First-principles data

TiN(100)/Li2PdO2(001)
functional: r²SCAN+rVV10
remark: this method failed a lab check: work of separation
work of separation W_sep: 1.50 J m⁻²

Pm-3m K3OI(100) on Fm-3m KF(100)
functional: r²SCAN+rVV10
work of separation W_sep: 0.541 J m⁻²
closest atomic contact across the interface: 2.64 angstrom
interface dipole potential step ΔV: 0.795 eV

PbZrO3(100)/SrP(10-10)
functional: r²SCAN+rVV10
work of separation W_sep: 1.29 J m⁻²
closest atomic contact across the interface: 2.47 angstrom
interface dipole potential step ΔV: -0.199 eV

R32 Ni3S2(10-11) on Fm-3m Cu(111), fit 2
functional: r²SCAN+rVV10
work of separation W_sep: 1.93 J m⁻²
closest atomic contact across the interface: 2.25 angstrom
ΔΦ (film relative to the substrate): -0.246 eV

LaSeF(10-14)/BaHCl(101), coincidence cell 4
functional: r²SCAN+rVV10
work of separation W_sep: 0.731 J m⁻²
closest atomic contact across the interface: 2.46 angstrom
interface dipole potential step ΔV: -0.165 eV

CrN(100)/CuInTe2(103)
functional: r²SCAN+rVV10
work of separation W_sep: 0.940 J m⁻²
closest atomic contact across the interface: 1.95 angstrom
interface dipole potential step ΔV: -0.865 eV

P-6m2 TaN(11-20) on I-42d CuGaSe2(103)
functional: r²SCAN+rVV10
remark: this method failed a lab check: work of separation
work of separation W_sep: 2.40 J m⁻²

Sr4As2O(001)/cubic ZnS(100)
functional: r²SCAN+rVV10
work of separation W_sep: 1.12 J m⁻²
closest atomic contact across the interface: 2.37 angstrom
interface dipole potential step ΔV: -1.26 eV

Ca4Bi2O(001)/MgAl2Se4(0001)
functional: r²SCAN+rVV10
work of separation W_sep: 0.258 J m⁻²
closest atomic contact across the interface: 3.54 angstrom
interface dipole potential step ΔV: 0.170 eV

Li2O(111)/BaCu2O2(100)
functional: r²SCAN+rVV10
work of separation W_sep: 0.844 J m⁻²
closest atomic contact across the interface: 1.87 angstrom
interface dipole potential step ΔV: -0.550 eV

ThP(100)/Ni3Sn4(001), coincidence cell 2
functional: r²SCAN+rVV10
work of separation W_sep: 1.90 J m⁻²
closest atomic contact across the interface: 2.31 angstrom
ΔΦ (film relative to the substrate): -1.55 eV

Ga2AsP(112) [zincblende (110)]/ScPtSb(110)
functional: r²SCAN+rVV10
work of separation W_sep: 1.26 J m⁻²
closest atomic contact across the interface: 2.43 angstrom
interface dipole potential step ΔV: 0.419 eV

Cu2O(110)/Ba3In2O6(001)
functional: r²SCAN+rVV10
work of separation W_sep: 1.55 J m⁻²
closest atomic contact across the interface: 1.78 angstrom
interface dipole potential step ΔV: 1.44 eV

Pbam Ca2SnO4(010) on R-3m NiBr2(0001)
functional: r²SCAN+rVV10
work of separation W_sep: 0.398 J m⁻²
closest atomic contact across the interface: 3.09 angstrom
interface dipole potential step ΔV: -0.687 eV

SrHfO3(001)/AlInP2(100) [zincblende (110)]
functional: r²SCAN+rVV10
work of separation W_sep: 1.90 J m⁻²
closest atomic contact across the interface: 1.78 angstrom
interface dipole potential step ΔV: -1.78 eV

CdCN2(01-12)/BaSnO3(110)
functional: r²SCAN+rVV10
work of separation W_sep: 0.964 J m⁻²
closest atomic contact across the interface: 2.20 angstrom
interface dipole potential step ΔV: 0.00187 eV